Calculated properties

Sc5YN6 (P2/m) / HSE03 / computed band gap: 0.7 eV
SnGe4STe4 (R3m), uniaxial ε_[11-20] = +1.5%, ε_⊥ = 0 / rev-vdW-DF2 / mean distance to the nearest neighbour: 2.826 Å / shortest distance from Te to its first shell of neighbours: 2.843 Å / longest distance from Te to its first shell of neighbours: 3.248 Å